Calculated properties

SevenNet-0 (machine-learned potential) predicts that a neutral H interstitial in LaPbSbO6 (P312) (27-atom cell, from the pure elements) has a defect formation enthalpy ΔH$_f$ of -0.82 eV.
HSE06 predicts that a neutral Nb vacancy in La2Nb2O5S2 (I4/mmm) (33-atom cell, from the pure elements) (remark: doubtful: it includes the strain energy of another functional's geometry) has a defect formation enthalpy ΔH$_f$ of -0.34 eV.
PBEsol predicts that a neutral Ag vacancy in LaAu2AgAl2 (P-3m1) (24-atom cell, from the pure elements) (remark: doubtful: it relaxed to a cell whose proportions differ from the given one's by over 8%) has a defect formation enthalpy ΔH$_f$ of 0.95 eV.
PBEsol predicts that a neutral Ca-on-La antisite in BaCaLa (P4/nmm) (24-atom cell, from the pure elements) has a defect formation enthalpy ΔH$_f$ of 0.17 eV.
HSE06 gives the neutral Ga vacancy (V$_{\mathrm{Ga}}$) (14-fold site) in CoGa$_3$Sc (Pm$\bar{3}$m, no. 221) (30-atom cell, from the pure elements) (remark: doubtful: it includes the strain energy of another functional's geometry) a defect formation enthalpy ΔH$_f$ of 0.96 eV.
MACE-MPA-0 (machine-learned potential) gives a neutral Ir vacancy in WMoRu4Ir2 (Amm2) (32-atom cell, from the pure elements) a defect formation enthalpy ΔH$_f$ of 3.33 eV.
r2SCAN predicts that the neutral La vacancy (V$_{\mathrm{La}}$) in LaPd$_3$S$_4$ (Pm$\bar{3}$n, no. 223) (32-atom cell, from the pure elements) has a defect formation enthalpy ΔH$_f$ of 6.90 eV.
MS-B86bl predicts that the neutral Sc vacancy (V$_{\mathrm{Sc}}$) in Mg$_3$Ni$_4$Sc (P4/mmm, no. 123) (32-atom cell, from the pure elements) (remark: doubtful: it includes the strain energy of another functional's geometry) has a defect formation enthalpy ΔH$_f$ of 3.24 eV.